Compound; Symmetry; Method; Lowest zone-center optical phonon frequency (negative if imaginary) [cm-1]
ordered BeCd0.5Hg0.5Te2; I-4, no. 82; DFT-PBEsol; 39.49